Computed values

Formula  Symmetry  System  Theory  Remark  Result
alpha-quartz O₂Si  #154  Oᵢ center, in the q = -2 charge state  r²SCAN  such values missed their lab check  initial-state O 1s BE shift vs. pristine bulk (one atom, 0.0 Å from defect center) -4.08 eV; initial-state O 1s BE shift vs. pristine bulk (one atom, 2.3 Å from defect center) -3.86 eV; initial-state O 1s BE shift vs. pristine bulk (one atom, 2.4 Å from defect center) -3.27 eV; O 1s binding energy shift from the defect-free crystal in the initial-state approximation, for one atom 2.5 Å from the defect centre (lower value of 2 site types at this distance) -2.65 eV; initial-state O 1s core-level binding energy shift relative to the pristine crystal for an atom 2.5 Å from the defect center (higher value of 2 inequivalent site types at that distance) -2.49 eV; initial-state O 1s BE shift vs. pristine bulk (one atom, 2.8 Å from defect center) -1.77 eV
methyl-terminated OSG (SiCOH) with Me/Si ≈ 0.67 (Si₂₇C₁₈O₄₅H₅₄ cell)  -  reaction Si-O + H2S → Si-SH + H-O of one molecule with one Si-O bond, one site selected for low final-state energy, d(Si–O) = 1.64 Å, ∠Si–O–Si = 134°, attacked Si with 3 O and 1 C neighbors, leaving O with 2 Si  r²SCAN+rVV10  not checked against measurements; the glass is a bond-switching model; includes a lasting rearrangement of the glass  relative energy ΔE of the reactant complex (free gas + empty glass = 0) -0.15 eV
HfO₂ (Pca2₁) doped with Te at 12.5% of the cation sublattice  -  σ = 0, single SQS configuration, Hf₂₈Te₄O₆₄  r²SCAN+rVV10  -  εr^S (static, mean) 25.5; static dielectric constant for E ∥ a (long axis), clamped cell 27.1; ε22^S (static) 26.1; ε33^S (static, polar axis c) 23.3
gas-phase formation of Al(CH₃)ClI and Al(CH₃)I₂ from Al(CH₃)₂Cl and AlI₃ via ligand exchange  -  -  ωB97X-D3(BJ)  -  Al–C interatomic distance for the bond that reacts in the first reactant 1.94 Å; Mayer bond order (MBO) of the reactive Al–C bond in the first reactant 1.10; Hirshfeld charge of Al in the first reactant 0.58 e; reacting Al-I bond distance in reactant 2 2.43 Å; Al-I Mayer BO (reacting bond, reactant 2) 1.29; q_Hirshfeld(Al) in reactant 2 0.35 e
non-crystalline SiO₂ with 1 mol of OH per 6 mol of Si (simulation cell Si₃₆O₇₅H₆)  -  reaction Si-OH + H2 → Si-H + H2O of one molecule with one Si-OH bond, scissile bond 1.62 Å, one site picked for a low-lying TS, Si reaction center bound to 4 O, departing O bound to 1 H and 1 Si at 118° from the scissile bond  r²SCAN+rVV10  this method missed its lab check on reaction energies; the glass is a bond-switching model  ΔG_rxn (25 °C, gas-phase byproduct, each gas at 1 bar) 1.22 eV; ΔG_rxn (400 °C, gas-phase byproduct, each gas at 1 bar) 1.12 eV; ΔG_rxn (900 °C, gas-phase byproduct, each gas at 1 bar) 1.02 eV
elementary step CF₂* + * → CF* + F* on Ru(0001)  -  -  harmonic transition-state theory on RPBE//rev-vdW-DF2  -  log10 of the forward rate coefficient in s⁻¹ at 200 °C 11.7; log10 of the forward rate coefficient in s⁻¹ at 300 °C 11.9; log10 of the forward rate coefficient in s⁻¹ at 400 °C 12.0; common logarithm of the rate constant of the back reaction in s⁻¹ per site, at 300 °C and unit coverages 0.8
one gallium atom on an unsupported, defect-free monolayer of 1T-HfSe₂  -  at its adsorption site  r²SCAN+rVV10  this method missed its lab check  absolute out-of-plane displacement from the sheet mid-plane 3.30 Å
lone indium atom on a free-standing one-layer 1H-MoS₂ membrane with one missing S atom in the top face  -  relaxed adsorption geometry, approach from above, periodic sheet of 80 atoms  r²SCAN+rVV10  -  E_HOMO vs. vacuum level on the side with the atom -5.26 eV; E_LUMO − E_vac (atom side) -4.73 eV